Calculations on spinel CoFe2O4 in Fd-3m with r²SCAN+U yield a density of 5.16 g/cm³ and an energy above competing phases of 14 meV/atom. Experiment gives it a density of 5.29 g/cm³ (spinel, X-ray density).